DFT results

formula & space group & system & theory & result \\
\hline
Ti$_2$In$_2$N & R$\bar{3}$m & (0001)-oriented surface & the study of adsorption in BEEF-vdW (on RPBE's structures) & BEEF-vdW ensemble spread of the O* binding energy 0.23 eV \\
Na$_2$Ni$_3$O$_5$ & C2/m & - & r2SCAN+U+rVV10 & theoretical density 5.18 g/cm3; E$_{hull}$ (compound itself excluded from the hull) 42 meV/atom; DOS at E$_F$ 0.20 per eV per atom \\
CrSi$_{15}$N$_{32}$ & R$\bar{3}$ & - & HSE06 & calculated band-gap energy 1.37 eV \\
Ni19Ge12 & C2 & (101) surface, no spin & r2SCAN & surface energy σ 1.65 J/m² \\
Hf3CN2 & Immm & - & PBEsol & modulus of rigidity 189 GPa; elastic modulus (E) 460 GPa \\
BaYFe$_2$O$_5$ & Pmma & - & HSE06 & E(lowest non-FM order) − E(FM) -161 meV per magnetic atom \\
AgZnInTe$_3$ & C222$_1$ & - & HSE06+D3 & total magnetic moment per atom 0.00 Bohr magnetons per atom \\
Zr$_3$C & R$\bar{3}$m & - & PBEsol & mean atomic volume 18.2 Å3/atom \\
CaMgGeO$_4$ olivine & - & - & r2SCAN+rVV10 & modulus of rigidity 55 GPa; elastic modulus (E) 141 GPa \\
Co2Be & I4/mmm & - & r2SCAN & total magnetic moment per atom 0.92 Bohr magnetons per atom \\
ZrTaSb & I4/mmm & - & r2SCAN & modulus of rigidity 47 GPa; elastic modulus (E) 127 GPa \\
Zn2SeS & P-4m2 & (112) surface & r2SCAN+rVV10 & ionisation energy 6.10 eV \\
r-TiAl$_2$ & - & - & r2SCAN & bulk modulus B$_0$ 118 GPa \\
MnFe$_3$Al$_2$ & Cmmm & - & r2SCAN & bulk modulus B$_0$ 129 GPa \\
SrCa$_{23}$Ti$_4$O$_{32}$ & Cmmm & (110)-oriented surface & r2SCAN & surface energy σ 0.72 J/m² \\
HgCdTe$_2$ & I$\bar{4}$2d & - & HSE06 & calculated minimum direct band gap 0.70 eV; calculated band gap including spin-orbit coupling 0.40 eV \\